harmonic transition-state theory on rev-vdW-DF2 predicts that the reaction Ru(C2H5)Cp(CO)2* + H* → Ru(C2H5)(CO)2* + CpH* on Ru(10-15) (remark: this method missed its lab check on barriers; only an estimate, as no saddle converged) has a log10 of the forward rate constant in s⁻¹ (200 °C, per site at unit coverages) of -4.2, a log10 of the forward rate constant in s⁻¹ (300 °C, per site at unit coverages) of -1.0, a log10 of the forward rate constant in s⁻¹ (400 °C, per site at unit coverages) of 1.3 and a log10 of the backward rate constant in s⁻¹ (300 °C, per site at unit coverages) of -14.0.